Computed values

solid Ga2(C4H11OSi)2(CH2SiMe3)4 (C4H11OSi has SMILES C[Si](C)(C)C[O-], CH2SiMe3 has SMILES C[Si](C)(C)[CH2-]) (crystalline molecular solid, P-1 symmetry, primitive-cell Z = 2) was studied in rev-vdW-DF2, where its mean Ga–O bond distance equals 1.995 Å, its mean Ga–C bond distance equals 1.978 Å, its shortest nonbonded H...H distance between molecules equals 2.12 Å, its shortest intermolecular C···H distance equals 2.75 Å and its shortest intermolecular Si···H distance equals 3.44 Å.